Computed values

crystal, symmetry, method, result
tetragonal intermetallic Ti2Pd9Bi, "P4/mmm, No. 123", r2SCAN meta-GGA, "electrons per atom (filled shells, Ti 3d) 2.6; band centre from the Fermi level (filled shells, Ti 3d) -2.86 eV; electrons per atom (filled shells, Pd 4d) 9.3; band centre from the Fermi level (filled shells, Pd 4d) -3.32 eV; electrons per atom (filled shells, Bi 6s) 1.7; band centre from the Fermi level (filled shells, Bi 6s) -11.52 eV"
orthorhombic lanthanum manganese nickel germanide La2MnNiGe4, "Amm2, No. 38", r2SCAN meta-GGA, bulk modulus 85 GPa
rhombohedral francium ruthenium oxide Fr3Ru2O8, "R-3m, No. 166", r2SCAN meta-GGA, mean spins with what they induce (Ru) 1.49 μB
monoclinic C10H8Cl2CuN2, "C2/c, No. 15", r2SCAN+rVV10, mean electron mass 13.00 electron masses
MgRhIr2, Imma, r2SCAN meta-GGA, nearest neighbours (Mg–Ir) 2.72 Å; nearest neighbours (Mg–Rh) 2.72 Å; nearest neighbours (Rh–Ir) 2.72 Å
CaNiCuZn, R3m, r2SCAN meta-GGA, nearest neighbours (Ni–Zn) 2.40 Å; nearest neighbours (Cu–Zn) 2.43 Å; nearest neighbours (Ca–Ni) 2.77 Å
tetragonal intermetallic V2MnRu5, "I4/mmm, No. 139", r2SCAN meta-GGA, site moments (V) -0.47 μB; site moments (Mn) 3.27 μB
monoclinic intermetallic Ba2Ca2Bi3, "C2/m, No. 12", r2SCAN+rVV10, energy of formation -1.09 eV per atom
Ag4Cl2F3, C2/c, r2SCAN meta-GGA, volume 19.8 Å³ per atom
tetragonal rubidium bismuth plutonium oxide Rb4BiPu3O12, "I4/mmm, No. 139", r2SCAN meta-GGA, net moment 0.25 μB per atom
triclinic C28H28CdCl2N8, "P-1, No. 2", r2SCAN+rVV10, volume 10.0 Å³ per atom
orthorhombic intermetallic RuIr2Sn7, "Fmm2, No. 42", r2SCAN meta-GGA, plasma frequency 2.21 eV; rms Fermi velocity 3.61 ×10⁵ m/s; resistivity times mean free path 41.7 ×10⁻¹⁶ Ω m²; lowest plasma frequency 2.18 eV; highest plasma frequency 2.25 eV; resistivity times mean free path along best axis 41.1 ×10⁻¹⁶ Ω m²